{"formula": "Al-terminated Al3Ti(110) surface with adsorbed Al(CH3CH(CH3)O)I", "xc": "rev-vdW-DF2", "net Bader charge on the adsorbate [e]": -0.70, "work function change on adsorption (one adsorbate per 1.4 nm²) [eV]": -0.21, "highest harmonic wavenumber of the adsorbate [cm-1]": 3017}
{"formula": "3C-GaP", "case": "magnesium at an interstitial site (Mg_i), defects of charge +2 at 1×10²⁰ cm⁻³, 300 K, single-mode relaxation time approximation, no scattering by free electrons or holes", "xc": "HSE06 (partly with r2SCAN force constants) + T-matrix and Boltzmann transport", "remark": "the same calculation in r2SCAN missed its lab check on dopants that give free carriers; the defect's scattering is probably a little low", "phonon frequency (below which 50% of the heat is carried) [THz]": 1.8, "phonon mean free path (below which 50% of the heat is carried) [nm]": 760}